Computed values

According to r2SCAN, amorphous In43Zn28Ga20Hf9 oxide (remark: a learned potential made the glass) has an εs of 15.013. According to r2SCAN, Si-Zr-O glass (cation ratio Si:Zr = 90:10) (remark: a learned potential made the glass) has an εs of 4.419. At the r2SCAN level, amorphous Si61La30B9 oxide (remark: a learned potential made the glass) shows an εs of 9.332. According to r2SCAN, hafnium aluminum zirconium tellurium oxide glass (Hf/(Hf+Al+Zr+Te) = 0.28, Al/(Hf+Al+Zr+Te) = 0.21, Zr/(Hf+Al+Zr+Te) = 0.21) (remark: a learned potential made the glass) has an εs of 16.278. According to r2SCAN, tantalum germanium tungsten oxide glass (Ge/(Ta+Ge+W) = 0.32, W/(Ta+Ge+W) = 0.28) (remark: a learned potential made the glass) has an εs of 10.881. According to r2SCAN, Si0.514N0.486:H glass (30 at.% H, density 2.530 g/cm³) (remark: a learned potential made the glass) has an εs of 7.805. According to r2SCAN, boron lanthanum titanium oxide glass (La/(B+La+Ti) = 0.23, Ti/(B+La+Ti) = 0.18) (remark: a learned potential made the glass) has an εs of 12.927. At the r2SCAN level, silicon magnesium boron oxide glass (Mg/(Si+Mg+B) = 0.31, B/(Si+Mg+B) = 0.18) (remark: a learned potential made the glass) shows an εs of 5.739. At the r2SCAN level, SiN glass (atomic ratio Si:N = 64:36, density 2.630 g/cm³) (remark: a learned potential made the glass) shows an εs of 12.631. At the r2SCAN level, AlSiHfON glass (18.3 at.% Al, 15.8 at.% Si, 6.5 at.% Hf, 33.8 at.% O and 25.5 at.% N) (remark: a learned potential made the glass) shows an εs of 10.635. According to r2SCAN, B0.536N0.464:H glass (31 at.% H, density 2.405 g/cm³) (remark: a learned potential made the glass) has an εs of 7.020. At the r2SCAN level, aluminum yttrium hafnium oxide glass (Y/(Al+Y+Hf) = 0.39, Hf/(Al+Y+Hf) = 0.11) (remark: a learned potential made the glass) shows an εs of 14.421. At the r2SCAN level, hafnium zirconium silicon oxide glass (Hf0.73Zr0.18Si0.09O2) (remark: a learned potential made the glass) shows an εs of 17.406. At the r2SCAN level, silicon potassium oxide glass (K/(Si+K) = 0.23) (remark: a learned potential made the glass) shows an εs of 5.266. According to r2SCAN, In–Ge–Te–S glass (10 at.% In, 28 at.% Ge, 34 at.% Te and 28 at.% S) (remark: a learned potential made the glass) has an εs of 18.492. At the r2SCAN level, hafnium aluminum yttrium lanthanum oxide glass (Al/(Hf+Al+Y+La) = 0.28, Y/(Hf+Al+Y+La) = 0.26, La/(Hf+Al+Y+La) = 0.09) (remark: a learned potential made the glass) shows an εs of 17.328.